{"compound": "Pt3Ti5", "space_group": "Cmmm", "system": "Pd_{Pt} (next to 4 Pt and 8 Ti), 1 of 12 replaced", "method": "mBEEF", "density of states within about 0.4 eV of the Fermi energy [states/eV per atom]": 1.158}
{"compound": "Ta2Be17", "space_group": "R-3m", "system": "B_{i}^{0}, 38-atom supercell", "method": "DFT (PBEsol)", "density of states within about 0.4 eV of the Fermi energy [states/eV per atom]": 0.172}
{"compound": "Ge7C", "space_group": "Pm", "method": "HSE12s", "density of states within about 0.4 eV of the Fermi energy [states/eV per atom]": 0.061}
{"compound": "InLa2Ge", "space_group": "Amm2", "system": "V_{La}^{0} (next to 4 Ge and 3 In), 28-atom supercell", "method": "vdW-DF-C09", "density of states within about 0.4 eV of the Fermi energy [states/eV per atom]": 0.865}